First-principles data

a Ga vacancy with added 3 H near the interface of Al2O3 on GaN(0001), 0.8 Å into the GaN from interface 1, the Ga face, (0001), of GaN against Al2O3
functional: HSE06
remark: one site in one model; the defect moves or rebonds away from this site; includes a wider rearrangement of the stack; an unsure charge correction; its depth differs with its charge; not checked against measurements
binding energy (positive if bound) relative to 3 separate atoms of interstitial H 5.1 Å into the GaN (Fermi level at the VBM of GaN): 2.83 eV